Computed values

| Crystal | Symmetry | Method | Result |
|---|---|---|---|
| In4Al4Se7S | Pm | r²SCAN+rVV10 | density 4.496 g/cm³; mean distance to the nearest neighbour 2.500 Å; lattice constant a 8.103 Å; lattice constant b 3.825 Å; lattice constant c 13.73 Å; β of the conventional cell 90.53 ° |
| PtNi3Nb8 | No. 107 | DFT-r2SCAN | density 9.646 g/cm³; mean distance to the nearest neighbour 2.688 Å; lattice constant a 4.597 Å; lattice constant c 18.16 Å; mean distance from Pt to its 14 nearest neighbours 2.874 Å; mean distance from Ni to its 14 nearest neighbours 2.862 Å |
| Mg8CaSrGe6 | No. 139 | DFT-r2SCAN | density 3.549 g/cm³; mean distance to the nearest neighbour 2.762 Å; lattice constant a 6.362 Å; lattice constant c 17.52 Å; mean distance from Sr to its 16 nearest neighbours 3.503 Å; mean distance from Ca to its 16 nearest neighbours 3.499 Å |
| Mn3TiLa2B4 | No. 21 | DFT-PBEsol | density 6.337 g/cm³; mean distance to the nearest neighbour 2.222 Å; lattice constant a 5.017 Å; lattice constant b 11.09 Å; lattice constant c 5.027 Å; mean distance from Mn to its 4 nearest neighbours 2.070 Å |
| ZrCaAs2O8 | No. 12 | DFT-r2SCAN | density 3.982 g/cm³; mean distance to the nearest neighbour 1.770 Å; lattice constant a 8.396 Å; lattice constant b 5.628 Å; lattice constant c 7.220 Å; β of the conventional cell 90.28 ° |
| Ba3In2As3P | Cm | DFT-r2SCAN | density 5.264 g/cm³; mean distance to the nearest neighbour 2.832 Å; lattice constant a 15.00 Å; lattice constant b 4.452 Å; lattice constant c 10.27 Å; β of the conventional cell 124.3 ° |
| Cd4SeSPo2 | No. 82 | DFT-r2SCAN | density 6.300 g/cm³; mean distance to the nearest neighbour 2.667 Å; lattice constant a 6.382 Å; lattice constant c 12.67 Å; mean distance from S to its 4 nearest neighbours 2.569 Å; mean distance from Se to its 4 nearest neighbours 2.671 Å |
| Al2GaInB2Sb6 | No. 5 | DFT-r2SCAN | density 5.230 g/cm³; mean distance to the nearest neighbour 2.527 Å; lattice constant a 5.879 Å; lattice constant b 18.20 Å; lattice constant c 5.880 Å; β of the conventional cell 90.17 ° |